{"formula": "wurtzite GaN", "sg": "P63mc", "case": "Au on Ga's site, charge +1, spin 3/2, about C3v symmetry, nucleus: N with 3 Ga at 1.95 to 1.96 Å and 1 Au at 2.12 Å, 2.12 Å from the atom with the most spin, mean of 4 alike", "xc": "DD-PBE0 on HSE06 geometries", "¹⁴N isotropic hyperfine coupling constant [MHz]": 7.75, "¹⁴N dipolar HFCC A_dip (A∥ = A_iso + 2A_dip) [MHz]": 5.78, "¹⁴N quadrupole coupling constant e²qQ/h [MHz]": 2.79, "spin density integrated over the atom's Voronoi cell [electrons]": 0.445}
{"formula": "aluminum nitride (AlN)", "case": "Ni replacing Al, charge -1, spin 1, about Cs symmetry, nucleus: N with 3 Al at 1.85 Å and 1 Ni at 2.03 Å, 2.03 Å from the atom with the most spin", "xc": "HSE06", "¹⁴N isotropic hyperfine coupling constant [MHz]": 7.35, "¹⁴N dipolar HFCC A_dip (A∥ = A_iso + 2A_dip) [MHz]": 1.83, "¹⁴N quadrupole coupling constant e²qQ/h [MHz]": 0.61, "electric field gradient asymmetry parameter": 0.02, "spin density integrated over the atom's Voronoi cell [electrons]": 0.062, "spin-up minus spin-down s occupation in the atom's PAW sphere [electrons]": 0.005}